DFT results

SCAN run on 4H-SiC (space group P63mc) (remark: doubtful: it includes the strain energy of another functional's geometry) finished: enthalpy of formation = -0.34 eV per atom; vs expt.: formation enthalpy = -66.6 kJ/mol, or -0.345 eV/atom (4H)
RPBE run on NaLiNb2O6 (space group R3) (remark: doubtful: this method may have relaxed the cell to another structure than the given one) finished: enthalpy of formation = -2.43 eV per atom